Zn$_{3}$Zr$_{2}$Sc (P4/mmm, no. 123); DFT (r2SCAN); C$_{11}$ 133 GPa; C$_{12}$ 83.1 GPa; C$_{13}$ 90.4 GPa; C$_{33}$ 128 GPa; C$_{44}$ 74.1 GPa; C$_{66}$ 71.7 GPa
In$_{2}$CoMg (Cmcm, no. 63); DFT (r2SCAN); C$_{44}$ 32.4 GPa; C$_{55}$ 68.0 GPa; C$_{66}$ 47.7 GPa